YAl2In3Te6 (C2/m) by LDA -> energy of formation -0.52 eV per atom
AgCuAl2Te4 (I-42m) by SOGGA (remark: doubtful) -> mean electronic relative permittivity 10.15, long-wavelength refractive index (mean over directions) 3.186
Nb3Au2 (I4/mmm), point defect Pt_Nb (next to 2 Au and 12 Nb), on 1 of 15 sublattice sites by PBEsol -> substitution energy -0.01 eV
In4Se3S (Pmm2), point defect Li_i^{×}, 32-atom supercell, referenced to the pure elements by r2SCAN+D4 (remark: doubtful) -> defect formation energy -0.62 eV
RuCuAl2 (Fm-3m) by HSE06 -> density of states within about 0.4 eV of the Fermi level 0.331 states/eV per atom
TiNb2Mn3 (P4/mmm) by PBEsol -> bulk modulus 222 GPa
LaNbO4 (I4_1/a) by LAK (remark: doubtful: it includes the strain energy of another functional's geometry) -> energy of formation -3.59 eV per atom
BaCuGe3 (I4mm) by HSE06 -> density of states within about 0.4 eV of the Fermi level 0.221 states/eV per atom
Ga3Al2P4Sb (R3m), (11-20) surface, 5.9 Å film by HSE06 -> computed band gap 0.75 eV
Hf2Zr3Se7Te3 (P1), point defect As_Se (site 4 of 7), on 1 of 14 sublattice sites by r2SCAN+D3(BJ) -> lattice constant a 3.812 Å, lattice constant b 9.253 Å, lattice constant c 11.94 Å, mean distance from the doped site to its 3 nearest neighbours 2.635 Å, change in volume per atom -1.178 %
KFeCr2O8 (C2/m), neutral Cr vacancy, 36-atom cell by PBEsol (remark: not the ground state) -> net spin moment of the cell 13 μB, largest spin moment on one atom 3.652 μB
MgLaAg2 (P6_3/mmc), point defect In_Ag, on 1 of 16 sublattice sites by WC -> density of states within about 0.4 eV of the Fermi level 0.697 states/eV per atom
BC2V6 (R-3) by HSE12s -> density of states within about 0.4 eV of the Fermi level 0.471 states/eV per atom
Y3Au2Al7 (R-3m), point defect Li_Au, 25% Li-doped by MS-B86bl (remark: doubtful: the cell isn't fully relaxed) -> density of states within about 0.4 eV of the Fermi level 0.366 states/eV per atom
Mo3S2Se4 (Cm) by GFN1-xTB (tight binding) (remark: doubtful: it relaxed to a cell whose proportions differ from the given one's by over 8%) -> hole mass (harmonic mean over directions) 1.218 m_e
LaPdSn (P31m), point defect Pd_Sn^{×}, 27-atom supercell, referenced to the pure elements by r2SCAN+SOC (remark: doubtful: it includes the strain energy of another functional's geometry) -> defect formation energy 0.79 eV